formula	symmetry	case	functional	remark	result	experiment
GaAs(110) surface	-	t$_{film}$ = 10.0 Å	DFT-PBE	-	conduction band minimum below the vacuum level 4.0 eV	electron affinity = 4.07 eV (single crystal, (110) face, photoelectric threshold minus gap)
Cd$_3$SSe$_2$(100) surface	Imm2	t$_{film}$ = 8.6 Å	DFT-PBEsol	doubtful: it includes the strain energy of another functional's geometry	surface energy γ 0.4 J/m^2	-